1. trigonal SrCa2Cl6 (P-31m): r²SCAN+rVV10 enthalpy of formation -2.82 eV/atom
2. orthorhombic Cu2SiSe3 (Imm2): hybrid DFT (HSE06) enthalpy of formation -0.41 eV/atom
3. NH4Cl (P-43m): DFT (r2SCAN) enthalpy of formation -0.66 eV/atom [experimental value: NH4Cl (solid, Pm-3m): formation enthalpy -315.4 kJ/mol, or -0.5448 eV/atom (298 K)]
4. orthorhombic SrSn2 (Imma): DFT (r2SCAN) enthalpy of formation -0.51 eV/atom